ordered GaTe0.5Se0.5, 2D slab; vdW-DF-cx (remark: doubtful); ionization potential: 5.45 eV